Simulation summary

Compound  Case  Method  Remark  Oxygen-17 quadrupolar coupling C_Q [MHz]
amorphous InGaO_x (In/Ga = 1/1)  O atom (bonded to 1 In and 2 Ga; 3.51 Å from the defect) at interstitial H (charge +1; as a hydroxyl; nearest metals In at 2.5 Å, Ga at 2.5 Å, Ga at 2.7 Å, Ga at 3.1 Å and Ga at 3.1 Å)  HSE06 on r2SCAN geometries  such values missed their lab check; a learned potential made the glass; includes a lasting rearrangement of the glass; the sign means little, as η is near 1  3.89